First-principles data

1. HfO2(001) (monoclinic, clean surface), surface Hf atom (bonded to 4 O, and to F of the adsorbate; 0.6 Å below the adsorbate-free surface's top heavy atom) beside reacted MoF6 (split into F4Mo (on Hf and O) and 2 × F (on Hf)), coverage 0.95 per nm²: r²SCAN+rVV10 (remark: the surface is metastable, as it has a lower form; other products may be lower) smallest bond length d(Hf–O) 1.87 Å, d_max(Hf–O) 2.29 Å, surface–adsorbate Hf–F bond length 1.93 Å